Computed values

According to HSE06 hybrid DFT, Zr2CrTi3 [P63/mmc] has a density of states N(E) averaged over approximately EF ± 0.4 eV of 0.906 states/eV per atom.
At the HSE06 hybrid DFT level, Mo substituting for Fe in FeAuZn [P4/nmm] (1 in 8) shows a density of states N(E) averaged over approximately EF ± 0.4 eV of 0.311 states/eV per atom, a spin polarization near the Fermi level of -30.68 % and a highest spin moment of any atom of 3.245 μB.
According to r2SCAN meta-GGA, a gallium-for-tin substitution (Ga_Sn) in Sn₃ZnZr₅ [P6₃/mcm] (1/12 substitution) has a lattice parameter a of 8.645 angstrom, a c-axis lattice parameter of 5.888 angstrom, an average of the 9 shortest interatomic distances from the doping site of 2.977 angstrom and a relative change in volume per atom of -0.693 %.
At the r2SCAN meta-GGA level, S substituting for O (next to 1 Co) in Sr4TiCoO8 [Cmmm] (1 in 16) shows a substitutional energy of 2.4 eV.